IrPt<sub>2</sub>Al<sub>3</sub> (P4/mmm, no. 123) by r2SCAN meta-GGA → colour parameter L* 73, CIE 1976 a* coordinate 2, CIE b* 0.00, CIELAB chroma 2
KIrO3 (Pn-3) by r2SCAN meta-GGA → volume 14.1 Å³/atom